Q: What does r²SCAN+U give for Cu2Mn3V(PO4)6 [P1]?
A: The energy above hull is 61 meV/atom and the density is 3.56 g/cm³.